Simulation summary

| Formula | Functional | Remark | BDE at 0 K [eV] |
|---|---|---|---|
| gas-phase dissociation WCl5(OSiMe3) → WCl4(OSiMe3) + Cl | r²SCAN-D4//ωB97X-D3(BJ) | not checked against measurements | 2.58 |